First-principles data

With rev-vdW-DF2, we obtain for iron on a lattice site (FePt) in Pt (substitution level 1/27) (remark: doubtful: it includes the strain energy of another functional's geometry) a substitution energy of -0.85 eV.

With r2SCAN+SOC, we obtain for Ir5RhAl6 [Cmmm] a cell volume per atom of 13.4 A^3/atom.

Calculations on the (10-11) surface of MgCu6Zn6 [P6/mmm] (3.8 Å film) with HSE06 yield a calculated E$_{gap}$ of 0.00 eV.

With optB88-vdW, we obtain for monoclinic Pt$_{4}$Rh$_{3}$Ru$_{2}$ [C2/m, #12] a mean density of states in a window of roughly ±0.2 eV centred on E$_{F}$ of 1.252 states/eV per atom.

Calculations on a neutral nickel-on-palladium antisite defect (Ni$_{Pd}$) in tetragonal Ni$_{6}$PdV [P4/mmm, #123] (32-atom supercell, elemental reference states) with LDA (remark: doubtful: it includes the strain energy of another functional's geometry) yield an E$_{form}$ of 0.24 eV.

With r2SCAN+D3(BJ)-ATM, we obtain for a phosphorus dopant on a titanium site (PTi) in Ruddlesden–Popper Ti$_{2}$Sr$_{3}$O$_{7}$ [I4/mmm, #139] (substitution level 1/8) (remark: doubtful: the moment doesn't fit the electron count, so bands are partly filled on this k-mesh) a total spin moment per cell of 0.751 μB and a maximum spin magnetic moment on a single atom of 0.150 μB.

With r2SCAN+D3(BJ)-ATM, we obtain for rock-salt NbC a mean density of states in a window of roughly ±0.4 eV centred on E$_{F}$ of 0.366 states/eV per atom.

With r2SCAN, we obtain for rhombohedral SnMgC$_{2}$O$_{6}$ [R$\bar{3}$, #148] a calculated largest eigenvalue gap in the neighborhood of the Fermi level of 4.094 eV and a calculated energy separation between the highest filled and lowest empty states of 4.094 eV.

With PBEsol, we obtain for tetragonal ZnNiPtHf [I$\bar{4}$m2, #119] (remark: without LO-TO splitting) a highest Γ-point phonon frequency of 205 cm⁻¹.

Calculations on SrAs2Se3S [P1] with DD-r2SCANH yield a calculated E$_{gap}$ of 1.96 eV.

With HSE06, we obtain for RhNi4 [I4/mmm] (remark: doubtful: the run may have ended in a false, metastable or unconverged electronic or spin state) a mean density of states in a window of roughly ±0.2 eV centred on E$_{F}$ of 0.445 states/eV per atom, a spin polarization near the Fermi level of -46.98 % and a maximum spin magnetic moment on a single atom of 1.084 μB.

Calculations on a neutral hafnium self-interstitial (Hf$_{i}$) in monoclinic ordered HfS$_{0.25}$Se$_{1.75}$ [Pm, #6] (24-atom supercell, elemental reference states) with r2SCAN+D3(BJ) (remark: doubtful) yield an E$_{form}$ of -0.94 eV.

Calculations on a neutral vacant strontium site (VSr) in rhombohedral NiSrSi$_{2}$ [R3m, #160] (32-atom host supercell) with r2SCAN yield a mean outward NN displacement Δr around the defect of -0.005 Å and a maximum displacement of a host atom from its unrelaxed position of 0.095 Å.

Calculations on the (110) surface plane of tetragonal Pd$_{8}$Cr [I4/mmm, #139] (11.6-Å-thick slab) with r2SCAN+rVV10 (remark: not the ground state; doubtful: it includes the strain energy of another functional's geometry) yield a surface energy γ of 1.99 J/m2.

Calculations on a neutral molybdenum-on-tellurium antisite defect (MoTe) in orthorhombic ordered MoS$_{1.5}$Te$_{0.5}$ [Pmc2$_{1}$, #26] (24-atom supercell, elemental reference states) with r2SCAN+rVV10 yield an E$_{form}$ of 3.82 eV.

With HSE06+D3(BJ), we obtain for a nitrogen dopant on an oxygen site (NO) in orthorhombic TeOF$_{2}$ [Pca2$_{1}$, #29] (dopant: N, 12.5%) (remark: doubtful) a calculated largest eigenvalue gap in the neighborhood of the Fermi level of 2.387 eV.

With PET-OMAD-S (machine-learned potential), we obtain for trigonal Hf$_{4}$Sb$_{2}$AsP [P$\bar{3}$m1, #164] a formation energy per atom of -0.95 eV per atom.

Calculations on the (11$\bar{2}$0) surface plane of hexagonal AlAg$_{3}$ [P$\bar{6}$m2, #187] (4.3-Å-thick slab) with HISS (remark: doubtful: it includes the strain energy of another functional's geometry) yield a surface energy γ of 1.08 J/m2.

With PBEsol, we obtain for orthorhombic Al$_{2}$ZnCu$_{2}$ [Pmmn, #59] a cell volume per atom of 14.3 A^3/atom.

Calculations on monoclinic TaNa$_{2}$CsSe$_{3}$S [Cm, #8] with r2SCAN yield a cell volume per atom of 32.2 A^3/atom.

With r2SCAN, we obtain for a neutral Al interstitial in LiAlSi2O6 [C222] (40-atom cell) a total spin moment per cell of 1 μB and a maximum spin magnetic moment on a single atom of 0.058 μB.

Calculations on a film with its surfaces parallel to the (110) planes of AlAg$_{2}$Ti (approx. thickness 8 Å, W instead of the outermost Ti) with rMS-RPBEl yield a WF of 4.33 eV.

Calculations on rhombohedral Ga$_{4}$IrRu$_{2}$Sr [R$\bar{3}$m, #166] with HSE06 yield a mean density of states in a window of roughly ±0.4 eV centred on E$_{F}$ of 0.406 states/eV per atom.

With HSE06, we obtain for Ta substituting for Hf (4-fold site) in Hf6PdAs2 [P31m] (1 in 18) a mean density of states in a window of roughly ±0.4 eV centred on E$_{F}$ of 0.439 states/eV per atom.